r2SCAN+rVV10 predicts that Sc2Zr2BiSb in #107 has a formation energy per atom of -0.74 eV/atom.
HSE06 predicts that ordered Sn0.125Ge0.125Si0.75 in #111 has a formation energy per atom of 0.08 eV/atom.
GAM predicts that La2P in #58 has a formation energy per atom of -0.57 eV/atom.
SevenNet-0 (machine-learned potential) gives RbBiO2 in #15 a formation energy per atom of -1.39 eV/atom.
HSE06 predicts that ScCuSn in #186 has a formation energy per atom of -0.63 eV/atom.
PET-MAD-S 1.6 (machine-learned potential) predicts that Sr2CN2F2 in #164 has a formation energy per atom of -2.42 eV/atom.
RPA@r2SCAN gives PtPd2Al in #123 a formation energy per atom of -0.67 eV/atom.
HSE06 gives TaVN2 in #150 a formation energy per atom of -1.19 eV/atom.
SevenNet-0 (machine-learned potential) predicts that Y2BiSbS6 in #6 has a formation energy per atom of -1.16 eV/atom.
MACE-MPA-0 (machine-learned potential) gives B2 AuMg in #221 a formation energy per atom of -0.61 eV/atom.
optB86b-vdW gives RbBa2O6At in #148 (remark: doubtful: it includes the strain energy of another functional's geometry) a formation energy per atom of -1.87 eV/atom.
PBEsol predicts that Heusler FeCo2In in Fm-3m has a formation energy per atom of 0.07 eV/atom.